Calculated properties

Within WC, tetragonal AlPd<sub>2</sub>LaMg(100) surface (No. 129) (t<sub>film</sub> = 6.4 Å) is found to have a work function of 3.2 eV.